## GaNbTiC (space group P-6m2)
DFT (PBEsol) results
bulk modulus B: 175 GPa

## Sr3PtAl2InSn2 (space group Amm2)
MACE-MPA-0 (machine-learned potential) results
bulk modulus B: 48 GPa

## IrLaSbO6 (space group P312)
MACE-MPA-0 (machine-learned potential) results
bulk modulus B: 130 GPa

## Ga4RhSc5 (space group P4/mmm)
DFT (PBEsol) results
bulk modulus B: 94 GPa

## Pb2SnNiSr (space group I4mm)
PET-OMat-S (machine-learned potential) results
bulk modulus B: 47 GPa

## In7As4Sb3 (space group R3)
DFT (PBEsol) results
bulk modulus B: 49 GPa

## PtSnS2Se2 (space group Cm)
rVV10 results
bulk modulus B: 40 GPa

## CsRbV2N4 (space group F-43m)
r2SCAN meta-GGA results
bulk modulus B: 116 GPa

## Pd3AgPt8Ge4 (space group Cm)
PET-OMAD-S (machine-learned potential) results
bulk modulus B: 184 GPa

## Sr2SeI2 (space group C2/m)
rev-vdW-DF2 results
bulk modulus B: 18 GPa

## Pt4NiAu (space group P4/mmm)
DFT (PBEsol) results
bulk modulus B: 251 GPa

## VCd3Ga3 (space group R-3m)
HSEsol results
bulk modulus B: 94 GPa

## NiZn2MgO4 (space group Cmmm)
HSE06 hybrid DFT results
bulk modulus B: 188 GPa

## Zr4I4BrCl3 (space group P1)
rVV10 results
bulk modulus B: 27 GPa

## ZnAg2Cl4 (space group I-4)
PET-OMat-S (machine-learned potential) results
bulk modulus B: 11 GPa

## Ga3RhSc3Si2 (space group P-62m)
PET-OMat-S (machine-learned potential) results
bulk modulus B: 103 GPa

## Pt6Co7 (space group R-3m)
DFT (PBEsol) results
bulk modulus B: 252 GPa

## Ga3PdLa3Ge2 (space group P-62m)
DFT (PBEsol) results
bulk modulus B: 78 GPa

## Mg2KRbSb2 (space group P4mm)
DFT (PBEsol) results
bulk modulus B: 23 GPa

## GaCuAuSc (space group F-43m)
DFT (PBEsol) results
bulk modulus B: 123 GPa

## Sr4NaB3N6 (space group Im-3m)
r2SCAN meta-GGA results
bulk modulus B: 79 GPa

## CrMg3N4 (space group Pmn21)
PET-OMat-S (machine-learned potential) results
bulk modulus B: 124 GPa

## IrLa2Ca (space group R-3m)
PET-OMAD-S (machine-learned potential) results
bulk modulus B: 21 GPa

## Fe4PtPd (space group F-43m)
MACE-MPA-0 (machine-learned potential) results
bulk modulus B: 169 GPa